First-principles data

BaCuO2Br (Cmcm) | r2SCAN shifted to the HSE06 gap | RI at 589 nm (along a): 2.08 | b-axis refractive index at 589 nm: 1.75 | RI at 589 nm (along c): 2.23